Simulation summary

According to PBEsol, Bi substituting for S in MgCd5STe5 in P3m1 (1 in 4) has a net spin magnetization integrated over the cell of 1 Bohr magnetons and a maximum spin magnetic moment on a single atom of 0.246 Bohr magnetons. At the HSE06 level, a neutral vacant B site (next to 3 As and 1 Sb) in B6P2AsSb3 in P3m1, #156 (48-atom simulation cell) (remark: doubtful) shows a net spin magnetization integrated over the cell of 0.500 Bohr magnetons and a maximum spin magnetic moment on a single atom of 0.037 Bohr magnetons.